DFT results

- dissociative attachment process e + SnOF₂ → O + SnF₂⁻ in the gas phase: B2GP-PLYP-D3(BJ)//ωB97X-D3(BJ) (remark: not checked against measurements) minimum energy thermochemically required for the reaction at 0 K 0.84 eV
- Cl⁻ + Mn(CO)₅⁺ ion-pair channel of gas-phase MnCl(CO)₅ under electron impact: PBE0-D3(BJ)//ωB97X-D3(BJ) (remark: not checked against measurements) minimum energy thermochemically required for the reaction at 0 K 7.12 eV
- the gas-phase dissociative electron attachment e⁻ + GeH2FCl → GeH2F + Cl⁻: CCSD(T)//ωB97X-D3(BJ) (remark: not checked against measurements) minimum energy thermochemically required for the reaction at 0 K 0.69 eV
- the gas-phase dissociative electron attachment e⁻ + PhCF3 → C7H5F2⁻ (SMILES F[C](F)c1ccccc1) + F, parent molecule: trifluoromethylbenzene: r2SCAN-D4//ωB97X-D3(BJ) (remark: not checked against measurements) minimum energy thermochemically required for the reaction at 0 K 3.97 eV
- ionizing collision of an electron with a free AlFI molecule producing AlF + I⁺ + 2e: PBE0-D3(BJ)//ωB97X-D3(BJ) (remark: not checked against measurements) minimum energy thermochemically required for the reaction at 0 K 12.00 eV
- process e⁻ + Hf(OH)₂ → Hf(OH)⁻ + OH (DEA, gas phase): CCSD(T)//ωB97X-D3(BJ) (remark: not checked against measurements) minimum energy thermochemically required for the reaction at 0 K 5.72 eV
- gas-phase ion-pair formation e⁻ + GeMe3Cl → GeMe2Cl⁺ + CH3⁻ + e⁻: r2SCAN-D4//ωB97X-D3(BJ) (remark: not checked against measurements) minimum energy thermochemically required for the reaction at 0 K 10.26 eV
- dissociative attachment process e + CrO₂(NH₂)₂ → O + CrO(NH₂)₂⁻ in the gas phase: B2GP-PLYP-D3(BJ)//ωB97X-D3(BJ) (remark: not checked against measurements; the double hybrid and the other functionals disagree; a structure keeps a stray imaginary mode) minimum energy thermochemically required for the reaction at 0 K 5.29 eV
- gas-phase dissociative ionization e⁻ + RuMe(CO)2 → Ru(CO)2⁺ + CH3 + 2 e⁻: CCSD(T)//ωB97X-D3(BJ) (remark: not checked against measurements) minimum energy thermochemically required for the reaction at 0 K 9.71 eV
- gas-phase dissociative electron attachment e⁻ + Hf(iPr)(OMe)3 → Hf(OMe)3⁻ + iPr: r2SCAN-D4//ωB97X-D3(BJ) (remark: not checked against measurements) minimum energy thermochemically required for the reaction at 0 K 2.46 eV
- gas-phase negative ion formation via e⁻ + IrF₂(NH₂) → IrF(NH₂) + F⁻: PBE0-D3(BJ)//ωB97X-D3(BJ) (remark: not checked against measurements; a ground state's spin is unsure) minimum energy thermochemically required for the reaction at 0 K 0.55 eV
- the gas-phase dissociative electron attachment e⁻ + PH(iPr) → PH + iPr⁻: B2GP-PLYP-D3(BJ)//ωB97X-D3(BJ) (remark: not checked against measurements) minimum energy thermochemically required for the reaction at 0 K 2.94 eV
- gas-phase dissociative electron attachment e⁻ + InH3(OMe2) → InH2(OMe2) + H⁻: PBE0-D3(BJ)//ωB97X-D3(BJ) (remark: not checked against measurements) minimum energy thermochemically required for the reaction at 0 K 2.42 eV
- ZrO⁺ + O + 2e⁻ channel in electron ionization of gaseous ZrO₂: B2GP-PLYP-D3(BJ)//ωB97X-D3(BJ) (remark: not checked against measurements) minimum energy thermochemically required for the reaction at 0 K 13.29 eV
- the gas-phase ion-pair formation e⁻ + SeI3 → SeI2⁺ + I⁻ + e⁻: ωB97M-V//ωB97X-D3(BJ) (remark: not checked against measurements) minimum energy thermochemically required for the reaction at 0 K 5.80 eV
- gas-phase dissociative ionization e⁻ + TeMe(NHMe) → Te(NHMe)⁺ + CH3 + 2 e⁻: CCSD(T)//ωB97X-D3(BJ) (remark: not checked against measurements; a ground state's spin is unsure) minimum energy thermochemically required for the reaction at 0 K 9.81 eV